First-principles data

compound  symmetry  case  method  result
Hf2(CN2)N2  P-3m1  gap: HSE06, wavelength: 589, thickness: 500  an independent-particle absorption spectrum (r2SCAN, shifted to HSE06's gap)  calculated absorption onset relative to the band gap 0.68 eV; real part of the complex refractive index at 589 nm 2.47; birefringence value (Δn) at λ = 589 nm 0.386
Mg4ZnSe5  R3m  -  DFT-r2SCAN  volume per atom 25.6 Å³/atom
Mg3MoO6  R3  -  DFT-r2SCAN  volume per atom 10.4 Å³/atom
Cs3Eu4YbMo8O32  P1  -  DFT-r2SCAN  volume per atom 16.0 Å³/atom
BaMn2O4  P21/m  -  Slack's formula on r2SCAN+rVV10's elastic constants  κL (Slack, 300 K) 2.6 W/(m K)
(001) scheelite-type SrMoO4 surface  I41/a  -  r2SCAN+rVV10  ionisation energy 7.38 eV
BaPt2Ga5  Immm  -  DFT-r2SCAN  bulk modulus B0 72 GPa
Ga3AsSe3  Cm  -  r2SCAN+rVV10  mass density 5.13 g cm⁻³; E_hull (compound itself excluded from the hull) 10 meV/atom; atomization energy per atom 3.51 eV/atom
Hg8Cd3MnTe12  P1  -  DFT-HSE06  calculated Eg 0.63 eV
MgCdSi2P4  I-4  -  the study of doping limits (r2SCAN, against HSE06's band edges)  n-type Fermi-level pinning position below the conduction band edge -0.21 eV; p-type doping limit relative to the valence band maximum 0.25 eV; higher of the two doping limits, each measured into the gap from its band edge 0.25 eV
NaAlSe2  I-42d  -  DFT-r2SCAN  magnetic moment 0.00 Bohr magnetons per atom
double perovskite Ba2ScTaO6  Fm-3m  -  DFT-HSE06  magnetic moment 0.00 Bohr magnetons per atom
La4SiO2  I4/mmm  -  DFT-r2SCAN  calculated Eg 0.00 eV
Li2SnSe3  Cc  element: H  the filling of voids (r2SCAN+rVV10)  number of H atoms inserted per formula unit 1
ThCoGa  P-62m  -  DFT-r2SCAN  magnetic moment 0.00 Bohr magnetons per atom
Mg4NiO4(OH)2  R-3m  scheme: MBD-FI, parts: layers  HSE06+MBD-FI (on r2SCAN+U+rVV10's structures)  exfoliation energy at the HSE06+MBD-FI level 44.4 meV/Å²